Calculated properties

## NSc4(110) (C2/c, No. 15)
r2SCAN+rVV10 results
WF: 3.3 eV

## Er3GaS6 (Cmc21), (131) surface
r²SCAN results
surface energy γ: 0.7 J/m2

## CuFeGe2Ni (Pmma, No. 51)
r²SCAN results
magnetic moment: 0.0 Bohr magnetons per atom

## O12P2SeTaY (Cc, No. 9)
r²SCAN results
rigidity modulus: 26 GPa
E: 69 GPa

## O16PtZn15(001) (Cm, No. 8)
r²SCAN results
surface energy γ: 1.0 J/m2

## C3GaZr4 (P63/mmc, No. 194), dilute solid solution of strontium
PBEsol results
solution energy of Sr on the Zr site: 1.06 eV
solution energy of Sr on the Zr site at saturation: 1.48 eV
ΔV per Sr-for-Zr substitution: 7.0 Å^3

## AgAsK2 (Cmcm, No. 63)
r2SCAN+rVV10 results
formation energy of the most stable exchange antisite pair: 1.87 eV

## Al4AsSb3(110) (P-43m, No. 215)
r2SCAN+rVV10 results
EA (semi-local DFT): 3.88 eV
IE (semilocal DFT): 5.12 eV

## CdSSe4Zn4 (Imm2, No. 44)
G₀W₀@r2SCAN results
calculated Eg^QP (G₀W₀): 2.62 eV

## MgTe5Zn4(312) (I-4, No. 82)
r²SCAN results
IE (semilocal DFT): 5.56 eV
EA (semi-local DFT): 3.59 eV

## Ba2NiSi3 (P-62m, No. 189)
r²SCAN results
bulk elastic modulus: 53 GPa

## Hf2N4Zr3 (C2/m, No. 12)
r²SCAN results
Wulff-shape surface energy Σγ_hkl A_hkl/ΣA_hkl: 1.639 J/m2
fraction of the Wulff shape covered by the predominant {hkl} family: 62 %
equilibrium crystal shape (ECS) flatness: 1.03
elongation of the equilibrium crystal shape: 1
ECS sphericity: 0.83
energy of formation of a 5 nm nanocrystal: -1.552 eV atom⁻¹

## Fe5Ni7(312) (C2/m, No. 12)
r²SCAN results
ΔE_ads(CO) at the r²SCAN level: -1.58 eV

## As2SSe2 (C2/m, No. 12), Na interstitial
the study of a defect in HSE06 (with r2SCAN+rVV10's lattice and size correction) results
EC − ED (HSE06): 0.12 eV
distance of the deepest charge transition level from the closer band edge, calculated with HSE06: 0.12 eV

## OS3Zn4(110) (P-43m, No. 215)
r2SCAN+rVV10 results
surface energy γ: 0.7 J/m2

## Mg5TeSe4 (I-4m2)
r²SCAN results
formation energy: -1.4 eV atom⁻¹